monoclinic hafnium oxide, titanium–silicon complex (Ti<sub>Hf</sub>–Si<sub>Hf</sub>), minimum-energy configuration at every charge state | HSE06 (remark: the supercell may bias an open shell's anisotropy; not checked against measurements) | P<sub>min</sub> (q = -1, E<sub>F</sub> at VBM), lowest principal value of the elastic dipole tensor P<sub>ij</sub> (P > 0 for expansion): -9.4 eV | elastic dipole tensor, middle principal component, q = -1, E<sub>F</sub> at VBM, positive if the defect expands the lattice: -1.4 eV | maximum eigenvalue of the elastic dipole tensor P<sub>ij</sub> for q = -1 and E<sub>F</sub> = E<sub>VBM</sub> (positive = expansive): 4.7 eV